Calculated properties

[DFT-r2SCAN] K3AmP2O8 in P2_1/m, No. 11: other spins edge below the valence band top = 1.71 eV, other spins edge above the conduction band bottom = 2.49 eV
[r2SCAN+rVV10] C6H15NO8 in P2_1, No. 4: elastic constant (C11) = 29.5 GPa, elastic constant (C12) = 20.5 GPa, elastic constant (C13) = 14.9 GPa, elastic constant (C22) = 83.8 GPa, elastic constant (C23) = 12.3 GPa, elastic constant (C33) = 29.1 GPa
[r2SCAN+U shifted to the HSE06 gap] BaMn(CO3)2 (barium manganese carbonate) in R-3, No. 148: refractive index at 589 nm (across c) = 1.77, refractive index at 589 nm (along c) = 1.59
[r2SCAN shifted to the HSE06 gap] GaGdF6 in R-3, No. 148: refractive index at long wavelengths = 1.43, electronic permittivity = 2.04, refractive index at 589 nm = 1.44, birefringence at long wavelengths = 0.002, birefringence at 589 nm = 0.002, Abbe number = 110
[DFT-r2SCAN] Zn3CuRh4 in I4/mmm, No. 139: wavelength (dip in reflectance) = 600 nm, reflectance (dip in reflectance) = 48 %
[r2SCAN+rVV10] Na2FrPS4 in I-42m, No. 121: electron effective mass = 0.79 electron masses
[DFT-r2SCAN] Al4FeSc2Ge2 in I4/mmm, No. 139: nearest neighbours (Fe–Al) = 2.40 Å, nearest neighbours (Sc–Ge) = 2.77 Å
[DFT-r2SCAN] La2ScNi3Ge4 in P-4m2: unscreened plasma energy of free electrons = 3.30 eV, least unscreened plasma energy over polarisations = 1.51 eV, lowest plasmon = 14.79 eV, sunlight absorbed by an opaque piece = 48 %, daylight through a 10 nm film = 31 %, width of hyperbolic range = 0.00 eV
[r2SCAN+rVV10] AuBaLiSe2 in Cmme, No. 67: nearest neighbours (Au–Se) = 2.43 Å, nearest neighbours (Li–Se) = 2.68 Å, nearest neighbours (Ba–Se) = 3.32 Å
[DFT-r2SCAN] Ag3KSe2 in C2/m, No. 12: nearest neighbours (Ag–Se) = 2.60 Å, nearest neighbours (K–Se) = 3.37 Å
[DFT-r2SCAN] AlPd6Ba2As in R-3m, No. 166: bulk modulus = 86 GPa
[DFT-r2SCAN] Sr2MgPd4P3 in P-4m2: interband ε2 (3 eV) = 7.0, interband ε2 (5 eV) = 5.3
[DFT-r2SCAN] Au3CaSi2 in C2/m, No. 12: electrons per atom (filled shells, Au 5d) = 9.6, band centre from the Fermi level (filled shells, Au 5d) = -5.20 eV, electrons per atom (filled shells, Si 3p) = 3.3, band centre from the Fermi level (filled shells, Si 3p) = -3.78 eV
[DFT-r2SCAN] Sc7SbS5 in Cmcm, No. 63: mean Bader charge (Sc) = 1.48 e, mean Bader charge (Sb) = -2.05 e, mean Bader charge (S) = -1.66 e
[DFT-r2SCAN] ScAsO3 in R3m, No. 160: bulk over shear modulus = 2.86, longitudinal sound speed = 5.97 km/s, transverse sound speed = 2.92 km/s, mean sound speed = 3.27 km/s, Debye temperature = 399 K, minimum lattice thermal conductivity = 1.1 W/(m K)
[DFT-r2SCAN] Ni2NdAs2 in I4/mmm, No. 139: permittivity at 633 nm (ε1) = -2.7, permittivity at 633 nm (ε2) = 14
[r2SCAN+U+rVV10] TiOI in Pmmn, No. 59: electron effective mass = 1.30 electron masses
[DFT-r2SCAN] Ga2Sr3N4 in C2/c, No. 15: elastic constant (C11) = 164 GPa, elastic constant (C12) = 63.6 GPa, elastic constant (C13) = 66.9 GPa, elastic constant (C22) = 186 GPa, elastic constant (C23) = 60.6 GPa, elastic constant (C33) = 154 GPa
[r2SCAN+rVV10] C18H16BrS8 in P-1, No. 2: calculated band gap = 0.00 eV
[DFT-r2SCAN] Sr2MgNi4Sn3 in P-4m2: states at the Fermi level = 0.65 per eV per atom
[DFT-HSE06] SnBi2SrO6 in R3, No. 146: calculated least direct gap = 4.14 eV, calculated band gap with spin-orbit coupling = 3.49 eV, calculated least direct gap with spin-orbit coupling = 3.51 eV
[DFT-r2SCAN] Pt2PaAcGe2 in P-3m1, No. 164: interband ε2 (0.5 eV) = 30, interband ε2 (0.75 eV) = 40, interband ε2 (1 eV) = 29, interband ε2 (1.25 eV) = 25, interband ε2 (1.5 eV) = 21, interband ε2 (2 eV) = 21
[DFT-r2SCAN] Ga3Pt4LaSr2 in P-4m2, No. 115: electrons per atom (filled shells, Ga 4s) = 1.3, band centre from the Fermi level (filled shells, Ga 4s) = -6.60 eV, electrons per atom (filled shells, Ga 4p) = 2.3, band centre from the Fermi level (filled shells, Ga 4p) = -2.98 eV
[DFT-r2SCAN] GaNa3B4O9 in P2_1/m, No. 11: elastic constant (C44) = 48.5 GPa, elastic constant (C55) = 27.8 GPa, elastic constant (C66) = 22.8 GPa, elastic constant (C15) = -14.3 GPa, elastic constant (C25) = 1.6 GPa, elastic constant (C35) = -16.3 GPa